Simulation summary

diamond (carbon), complex formed by a substitutional sulfur dopant and a substitutional germanium dopant, charge -1, spin 1/2, about Cs symmetry, nucleus: S with 3 C at 1.71 to 1.97 Å and 1 Ge at 1.98 Å, part of the defect, 1.97 Å from the atom with the most spin by HSE06 (remark: the isotropic part lacks core polarization) → ³³S principal hyperfine coupling constant of smallest magnitude 93.6 MHz, ³³S A-tensor eigenvalue with the middle absolute value 93.7 MHz, largest-magnitude principal component of A(³³S) 175 MHz
slab model of the tetragonal HfO2 (112) surface (P42/nmc, free-standing, 8 cation layers), indexed on a 3.6 × 3.6 × 5.2 Å cell, with 3 × (O replaced by 2 F) on each face per 36 Å² cell by r²SCAN+rVV10 (remark: not checked against measurements; it may have no barrier to the lower form; only metastable) → effective coordination number in cation layer 7, counted from the surface with the higher vacuum level 6.7, effective coordination number in cation layer 8, counted from the surface with the higher vacuum level 6.1